Computed values

crystal	symmetry	case	method	result	measured
TaBO₄	I4₁/amd, tetragonal	temperature: 300, grain: 1000	PBEsol	lattice thermal conductivity in its best direction at 300 K by the Boltzmann equation in PBEsol 52.25 W/(m K); mean lattice thermal conductivity with one isotope of each element at 300 K by the Boltzmann equation in PBEsol 46.32 W/(m K); share of the heat-carrying phonons' scattering that is by four-phonon collisions at 300 K by the Boltzmann equation in PBEsol 2.4 %; free path beyond which half of the heat is carried at 300 K by the Boltzmann equation in PBEsol 198.2 nm; lattice thermal conductivity along a at 300 K by the Boltzmann equation in PBEsol 43.13 W/(m K); lattice thermal conductivity along b at 300 K by the Boltzmann equation in PBEsol 43.13 W/(m K)	-
CaLaTi₂O₅N	Pc, monoclinic	-	r²SCAN	energy of formation -3.21 eV/atom	-
Cs₃NaMgSe₂I₂	I4̄m2, tetragonal	(105)-oriented surface	r²SCAN+rVV10	surface energy 0.31 J/m2	-
Hf(SeO₃)₂	R3̄, rhombohedral	-	r²SCAN	electronic permittivity by r2SCAN 3.30	-
NiAs-type MgS	P63/mmc	(11-24) surface	r²SCAN	ionization energy 5.60 eV	-
Hf3B4Se	P-6m2	-	r²SCAN	volume 12.0 Å³/atom	-
cesium nickel telluride Cs₂NiTe₂	Pnnm, orthorhombic	(100)-oriented surface, no spin	r²SCAN+rVV10	ionization energy 2.77 eV	-
cadmium zinc arsenide CdZnAs₄	P4₁, tetragonal	temperature: 900, bands: hse06, carriers: holes, doping: 19	strained cells' levels (r²SCAN, without spin-orbit coupling)	holes' deformation potential 1.2 eV	-
zinc-blende BeS	-	-	Boltzmann equation in r²SCAN	share of the lattice thermal conductivity that is tunnelling between modes at 300 K by the Boltzmann equation in r2SCAN 0.50 %; ratio of the best direction's lattice thermal conductivity to the worst's at 300 K by the Boltzmann equation in r2SCAN 1.00; lattice thermal conductivity in its worst direction at 300 K by the Boltzmann equation in r2SCAN 149.90 W/(m K); mean width of the phonons, as a share of their frequency, at 300 K by the Boltzmann equation in r2SCAN 0.31 %; mean lattice thermal conductivity at 300 K by the Boltzmann equation in r2SCAN 149.90 W/(m K); mean lattice thermal conductivity in r2SCAN at 300 K in grains of 20 nm 21.4 W/(m K)	-
Re-Al compound Re₂Al	I4/mmm, tetragonal	(110)-oriented surface	r²SCAN	surface energy 2.83 J/m2	-
silver gold sulfide Ag₃Au₅S₄	R3̄m, rhombohedral	-	r²SCAN	net moment 0.00 μB/atom	-
hafnium aluminum silicide Hf₂AlSi₂	Immm, orthorhombic	(011)-oriented surface	r²SCAN	work function 4.17 eV	-
rhombohedral KNbO3	R3m	-	r²SCANh	calculated least direct gap 4.52 eV; density 4.63 g/cm³; energy above competing phases -94 meV/atom	KNbO3 (rhombic, Amm2): density 4.64 g/cm³
gallium tin germanide GaSn₂Ge₂	I4̄, tetragonal	-	r²SCAN+rVV10	net moment 0.00 μB/atom	-
K₂NaSbSeS₃	P2₁, monoclinic	-	r²SCAN+rVV10	net moment 0.00 μB/atom	-
thallium copper oxide TlCuO	I4̄m2, tetragonal	temperature: 300, bands: hse06, carriers: holes, doping: 19	strained cells' levels (r²SCAN, without spin-orbit coupling)	holes' deformation potential 1.3 eV	-